Calculated properties

At the r2SCAN+rVV10 level, Pb₂AcAgS₄ (No. 63) shows a d_NN(Ag–S) of 2.56 Å, a d_NN(Pb–S) of 2.84 Å and a d_NN(Ac–S) of 2.99 Å.